Computed values

| compound | symmetry | system | theory | electronic density of states near the Fermi level (within about 0.4 eV) [states/eV per atom] |
|---|---|---|---|---|
| Pd2Cd5In | P3m1 | - | GGA-PBEsol | 0.305 |
| Na5Li3 | Im-3m | Mg-on-Na substitution (next to 8 Na), 1 in 20 | GGA-PBEsol | 0.501 |